Computed values

LAK on r²SCAN geometries gives an O atom (bonded to 1 In, 1 Ga and 1 Zn at 1.86 to 2.21 Å) in low-density amorphous InGaZnO4 (5.24 g/cm³) (defect-free quenched configuration #5) (remark: such values missed their lab check; a learned potential made the glass) a quadrupole coupling C_Q of ¹⁷O of 4.92 MHz.

r2SCAN gives an O atom (bonded to 2 Ga and 1 Zn at 1.82 to 2.11 Å) in amorphous indium gallium zinc oxide with an atomic ratio of In:Ga:Zn = 1:3:2 (defect-free quenched configuration #2) (remark: such values missed their lab check; a learned potential made the glass) a quadrupole coupling C_Q of ¹⁷O of 5.93 MHz and a field-gradient asymmetry η of 0.48.